{"compound": "ordered Sn0.375Ge0.375Si0.25", "space_group": "Pm", "system": "In-on-Sn substitution (next to 1 Ge, 1 Si and 2 Sn), 1 in every 12 substituted", "method": "DFT-r2SCAN", "lattice parameter a [angstrom]": 7.300, "length of lattice vector b [angstrom]": 4.169, "lattice parameter c [angstrom]": 14.10, "mean distance between the dopant and its 4 nearest neighbours [angstrom]": 2.654, "relative change in volume per atom [%]": -0.333}
{"compound": "ordered In0.375Ga0.625N", "space_group": "Pm", "system": "neutral vacancy on the Ga sublattice (site 4 of 5), 32-atom host supercell, chemical potentials taken from the elemental phases", "method": "DFT-r2SCAN", "formation energy E_f [eV]": 7.27}
{"compound": "TiTaWRu", "space_group": "P4mm", "system": "neutral vacancy on the Ta sublattice, 32-atom supercell", "method": "DFT-r2SCAN", "average outward displacement of the defect's nearest neighbors [angstrom]": -0.031, "largest displacement magnitude among host-lattice atoms [angstrom]": 0.111}
{"compound": "NiIn2GeO6", "space_group": "R3", "system": "neutral antisite Ge on the Ni sublattice, 40-atom host supercell, chemical potentials taken from the elemental phases", "method": "DFT-HSE06", "formation energy E_f [eV]": 2.63}
{"compound": "akimotoite (magnesium metasilicate)", "space_group": "R-3", "system": "Ti-on-Si substitution, 1 in every 14 substituted", "method": "BLYP", "remark": "doubtful: it includes the strain energy of another functional's geometry", "substitution energy E_sub [eV]": -1.78}
{"compound": "AgCuSb (100) surface", "space_group": "I4/mmm", "system": "6.3 Å slab", "method": "DFT-PBEsol", "work function Φ [eV]": 4.42}
{"compound": "V2FeGa", "space_group": "Ama2", "system": "(110) surface, 7.5 Å film", "method": "DFT-PBEsol", "surface energy per unit area [J/m²]": 2.68}
{"compound": "Ga2BN3 (100) surface", "space_group": "Imm2", "system": "8.8 Å slab", "method": "HLE17", "conduction band minimum below the vacuum level [eV]": 4.16}